Computed values

formula & symmetry & system & functional & remark & result \\
\hline
Al$_{2}$AuAgO$_{4}$ & P-6m2 & - & DFT (PBEsol) & - & heat of formation -2.02 eV per atom \\
Ru$_{5}$CrSi$_{4}$(101) surface & P4/mmm & 8.5 Å film & DFT (r2SCAN) & not the ground state; doubtful & surface formation energy 2.81 J m-2 \\
GaIn$_{2}$NSb$_{2}$ & P3m1 & - & MACE-MPA-0 (machine-learned potential) & - & K$_{0}$ 50 GPa \\
H$_{4}$NF & P-43m & - & DFT (r2SCAN) & - & K$_{0}$ 55 GPa \\
RhTi$_{2}$N(11-20) surface & R-3m & 5.8 Å film & DFT (PBEsol) & - & WF 3.59 eV \\
Co$_{2}$CaSiP & I4mm & rhodium replacing cobalt (RhCo), 1 in 10 & optPBE-vdW & doubtful: it includes the strain energy of another functional's geometry & energy of substitution -0.43 eV \\
Rh$_{4}$SrP$_{3}$ & P4/mmm & sulfur replacing phosphorus (SP) (4-fold site), 1 in 12 & DFT (r2SCAN) & - & a 3.916 Å; c-axis length 8.704 Å; mean distance between the dopant and its 4 nearest neighbours 2.381 Å; per-atom volume change ΔV/V$_{0}$ 0.270 % \\
SnNi$_{2}$Zr(10-10) surface & P6$_{3}$/mmc & 3.7 Å film & hybrid DFT (HSE06) & - & DOS within ~0.2 eV of E$_{F}$ 0.414 states/eV per atom \\
SnAlS$_{2}$(11-20) surface & R-3m & 5.2 Å film & hybrid DFT (HSE06) & - & DOS within ~0.2 eV of E$_{F}$ 0.314 states/eV per atom \\
Al$_{2}$In$_{5}$NP$_{6}$ & P1 & carbon replacing phosphorus (CP) (site 3 of 6), 1 in 12 & hybrid DFT (HSE06) & doubtful & energy of substitution 3.35 eV \\
Ag3GaAl2 & Pmmn & (010) surface, 13.1 Å film & DFT (PBEsol) & - & WF 4.16 eV \\
Co$_{4}$ZrHf$_{5}$ & P4/mmm & - & PET-OMat-S (machine-learned potential) & - & atomic volume 17.1 Å³/atom \\